First-principles data

Compound; Space group; Theory; Work function Φ [eV]
B4Sc3Si(11-26) surface; P-6m2, no. 187; DFT-r2SCAN; 3.19